DFT results

cubic indium(III) nitride in F4̄3m, uniaxial strain ε = +2.4% along [111] by hybrid DFT (HSE06) → theoretical E_gap 0.38 eV; vs lab value: unstrained InN (zincblende, F-43m): band gap 0.61 eV (direct)